Calculated properties

We ran WC on the (0001) surface of rhombohedral Bi in R-3m (7.8 Å film) and found that its theoretical energy band gap is 0.00 eV. In experiments on bulk Bi (R-3m), the smallest direct gap is 0.01 eV (0 K, L-point gap of a semimetal, indirect band overlap).
When InGaSb2(11-20) in P3m1, no. 156 (d_slab = 6.7 Å) is calculated with GGA-PBEsol, the theoretical energy band gap is 0.48 eV. As measured, bulk Ga0.5In0.5Sb (alloy, F-43m) has a band gap of 0.34 eV.